Simulation summary

| Compound | Space group | Method | Computed band-gap energy [eV] | observed |
|---|---|---|---|---|
| Sr2Sb2O7 | Cmcm | mTASK | 0.0 | Sr2Sb2O7 (Imma): band gap = 3.86 eV |